Calculated properties

## Mg₄S₂SeTe [Pm]
PET-MAD-S 1.6 (machine-learned potential) results
volume per atom: 26 A^3/atom

## A-type O₃Sc₂
r²SCAN results
electron band mass: 0.91 m0

## Bi2S3, sheet, two layers, turned 180°, S over Bi
HSE06@PBE results
calculated min. direct gap: 1.428 eV

## Bi₂STe₂, 2D form
PET-MAD-S 1.6+D3(BJ) (machine-learned potential) results
ΔH_f: -0.3 eV atom⁻¹

## MoSe₂, 2D form, two layers, turned 180°, Se over Mo
HSE06@PBE results
calculated VBM–CBM gap: 1.6 eV

## hcp Li
LDA (VWN) results
D(E) averaged from about 0.4 eV below to about 0.4 eV above E_F: 0.475 states/eV per atom

## GeSSeSn [Pm]
r2SCAN+rVV10 results
mean bond length at the S site for 3-fold coordination: 2.543 Å

## Au₃BrPRb [P3m1]
AM05 results
C12: 20.08 GPa
C13: 10.53 GPa
C33: 13.31 GPa
maximum zone-centre phonon frequency ω_max of the modelled cell: 370.6 cm^-1